Calculated properties

GdNi5Si3 (Pnma) by DFT (r2SCAN) -> gadolinium 5d occupation number per atom 2.5, normalized first moment of the occupied Gd 5d projected density of states about E$_{F}$ -3.16 eV, gadolinium 4f occupation number per atom 7.1, normalized first moment of the occupied Gd 4f projected density of states about E$_{F}$ -4.73 eV, nickel 3d occupation number per atom 8.9, normalized first moment of the occupied Ni 3d projected density of states about E$_{F}$ -2.35 eV